DFT results

formula	case	method	remark	distance between In and the closest atom [Å]
an extra In atom in amorphous La2O3	charge 0, mean over cells' lowest sites	r²SCAN	this method missed its lab check; a learned potential made the glass; charge or spin leaves the guest in some cells	2.19